Computed values

crystal, system, theory, remark, ZPE-uncorrected reaction energy (electronic energies only) [eV], "thermodynamic driving force as ΔG of reaction at 200 °C, each gas at 1 bar [eV]", "thermodynamic driving force as ΔG of reaction at 300 °C, each gas at 1 bar [eV]", "thermodynamic driving force as ΔG of reaction at 400 °C, each gas at 1 bar [eV]"
the reaction Ti(C6H6)2(g) + 2 SiHCl3(g) + 4 H2(g) → TiSi2(s) + 4/3 C6H6(g) + 2 C2H4(g) + 6 HCl(g), -, optB88-vdW//rev-vdW-DF2, "this method missed its lab check, putting depositions too far uphill", 3.79, 2.17, 1.78, 1.40
reaction 2 Ni(EtCp)2(g) + SiH2I2(g) → Ni2Si(s) + 4 cyclo[C(CHCH3)CHCHCHCH](g) + 3 H2(g) + I2(g), -, RPBE//rev-vdW-DF2, "this method missed its lab check, putting depositions too far uphill", 1.86, -2.04, -2.72, -3.40
the reaction 7 Ti5Si3(s) + SiH3N(CH3)2(g) → 11/2 Ti5Si4(s) + 9/2 TiH2(s) + 2 TiC(s) + TiN(s), -, RPBE//rev-vdW-DF2, not checked against measurements, -6.18, -4.99, -4.66, -4.31
the reaction MoO2(acac)2(g) + 6 SiH4(g) → Mo(s) + 10/3 CH3CCH(g) + 6 SiO(g) + 37/3 H2(g), acac: acetylacetonate, r²SCAN+rVV10//rev-vdW-DF2, "this method missed its lab check, putting depositions too far uphill", 16.44, 5.68, 3.66, 1.63
reaction Ru(hfac)2(CO)2(g) + 3 O2(g) + 10/3 NH3(g) → Ru(s) + 12 CO(g) + 5/3 N2(g) + 12 HF(g), hfac: hexafluoroacetylacetonate, r²SCAN+rVV10//rev-vdW-DF2, "this method missed its lab check, putting depositions too far uphill", 0.23, -14.79, -17.63, -20.47
reaction TiF4(g) + N2H4(g) → TiN(s) + 1/2 N2(g) + 4 HF(g), -, RPBE//rev-vdW-DF2, "this method missed its lab check, putting depositions too far uphill", 2.25, 0.56, 0.25, -0.06
reaction Co(iPr-amd)2(g) + 2 SiH4(g) → CoSi2(s) + 4 CH3CCH(g) + 2 CH3CN(g) + 10 H2(g) + N2(g), "iPr-amd: N,N'-diisopropylacetamidinate", r²SCAN+rVV10//rev-vdW-DF2, "this method missed its lab check, putting depositions too far uphill", 12.69, 1.05, -0.95, -2.97
solid tungsten formation via WCl5(g) + 5/2 H2O(g) → W(s) + 5/4 O2(g) + 5 HCl(g), -, RPBE//rev-vdW-DF2, "this method missed its lab check, putting depositions too far uphill", 6.44, 4.34, 4.00, 3.66
reaction Hf(CH3)2Cp2(g) + SiCl4(g) + 9 H2(g) → HfSi(s) + 9/2 C2H4(g) + 3 CH4(g) + 4 HCl(g), -, RPBE//rev-vdW-DF2, "this method missed its lab check, putting depositions too far uphill", -0.58, -0.87, -1.13, -1.36
the reaction Rh(hfac)(CO)2(g) + 1/2 CH3OH(g) → Rh(s) + 1/2 Hhfac(g) + CF3CHO(g) + 1/4 C2H4(g) + 5/2 CO(g), "Hhfac: hexafluoroacetylacetone (enol), hfac: hexafluoroacetylacetonate", RPBE//rev-vdW-DF2, "this method missed its lab check, putting depositions too far uphill", 2.20, -0.12, -0.56, -0.99
the reaction Ni(iPr-amd)2(g) + 4 AlH3(N(CH3)3)(g) → NiAl3(s) + AlH2(iPr-amd)(g) + 4 N(CH3)3(g) + 2 CH3CHCH2(g) + CH3CN(g) + 9/2 H2(g) + NH3(g), "iPr-amd: N,N'-diisopropylacetamidinate", rev-vdW-DF2, "this method missed its lab check, putting depositions too far uphill", -1.29, -7.54, -8.74, -9.94
reaction Cu(hfac)2(g) + Al(CH3)3(g) → CuAl(s) + 7/4 Hhfac(g) + 3/4 CH3CCH(g) + 3/2 CH3F(g) + 1/2 CO(g), "Hhfac: hexafluoroacetylacetone (enol), hfac: hexafluoroacetylacetonate", rev-vdW-DF2, "this method missed its lab check, putting depositions too far uphill", 0.73, -1.04, -1.39, -1.74
the reaction 5 Ti(CH3CH(CH3)O)4(g) + 3/2 Si3H8(g) → Ti5Si3(s) + 20 CH3C(CH3)O(g) + 13 H2(g) + 3/2 SiH4(g), -, RPBE//rev-vdW-DF2, "this method missed its lab check, putting depositions too far uphill", 23.44, -0.24, -4.42, -8.58
the reaction 8/3 CoAl(s) + Co(tmeda)Cl2(g) → 2 AlN(s) + 11/3 Co(s) + 2 C(s) + 1/3 [AlCl3]2(g) + 4 CH4(g), tmeda: tetramethylethylenediamine, rev-vdW-DF2, "this method missed its lab check, putting depositions too far uphill", -6.90, -9.40, -9.83, -10.26
reaction Ni(iPr-amd)2(g) + AlH3(N(CH3)3)(g) → NiAl(s) + 2 CH3CH(CH3)NC(CH3)NC(CH3)CH3(g) + N(CH3)3(g) + 5/2 H2(g), "iPr-amd: N,N'-diisopropylacetamidinate", r²SCAN+rVV10//rev-vdW-DF2, "this method missed its lab check, putting depositions too far uphill", -0.25, -3.17, -3.69, -4.22
the reaction 3 MoH2Cp2(g) + SiCl4(g) + 14 H2(g) → Mo3Si(s) + 15 C2H4(g) + 4 HCl(g), -, rev-vdW-DF2, "this method missed its lab check, putting depositions too far uphill", 1.66, 0.27, -0.42, -1.05